Simulation summary

HSE06 on r²SCAN geometries run on low-density a-InGaZnO4 (ρ = 4.75 g/cm³), O atom (bonded to 1 In, 1 Ga and 1 Zn at 1.81 to 2.05 Å), undefected host, quenched structure no. 1 (remark: such values missed their lab check; a learned potential made the glass; the sign means little, as η is near 1) finished: ¹⁷O quadrupolar coupling constant C_Q = -5.20 MHz